Calculated properties

Calculations on monoclinic Au$_{4}$KRbCs$_{6}$P$_{4}$ (space group Cm) with LAK (remark: doubtful: it includes the strain energy of another functional's geometry) yield a formation enthalpy of -0.62 eV per atom. Calculations on Au substituting for Ge (site 1 of 2) in γ-GeSe (space group P63mc) (1 in 16) with r²SCAN+rVV10 yield an energy of substitution of 0.62 eV. With HSEsol, we obtain for orthorhombic Pb$_{2}$CsCl$_{5}$(100) surface (space group Immm) (4.3 Å film) a computed minimum direct band gap of 4.762 eV. With HSE06, we obtain for monoclinic Hg$_{5}$BeTe$_{6}$(010) surface (space group Cm) (6.7 Å film) a computed band-gap energy of 1.71 eV. With HSE06+D3, we obtain for TiP2O6F2 (space group P-3m1) a computed band-gap energy of 4.13 eV. Calculations on Ge substituting for Sn in Fe4Co2SnSi (space group P-4m2) (25% Ge) with r2SCAN yield an electronic DOS in a window of about ±0.4 eV centered on the Fermi energy of 0.612 states/eV per atom, a spin polarization near E$_{F}$ of -36.66 %, a total magnetic moment per cell of 47.56 Bohr magnetons and a maximum spin magnetic moment on a single atom of 2.938 Bohr magnetons. With MACE-MPA-0 (machine-learned potential), we obtain for a neutral calcium-site vacancy in trigonal Zn$_{6}$Au$_{3}$Ca$_{2}$ (space group P31m) (33-atom cell, from the pure elements) a ΔE$_{f}$ of 2.67 eV. Calculations on a neutral oxygen interstitial in tetragonal Ag$_{2}$LaO$_{4}$ (space group I4$_{1}$/a) (28-atom cell) with LDA yield an electronic DOS in a window of about ±0.4 eV centered on the Fermi energy of 0.403 states/eV per atom. Calculations on TaRh3 (space group P63/mmc) with r²SCAN+SOC (remark: doubtful: it includes the strain energy of another functional's geometry) yield a formation enthalpy of -0.62 eV per atom. Calculations on orthorhombic Co$_{3}$IrRu(010) surface (space group Imm2) (5.3 Å film) with BEEF-vdW yield a vacuum work function of 5.12 eV. With HSE06, we obtain for trigonal Al$_{2}$MoWN$_{4}$(11-20) surface (space group P3m1) (7.5 Å film) a computed band-gap energy of 0.00 eV. Calculations on the (110) surface of AuZnGe (space group F-43m) (8.6 Å film) with PBEsol (remark: doubtful) yield an electronic DOS in a window of about ±0.2 eV centered on the Fermi energy of 0.426 states/eV per atom.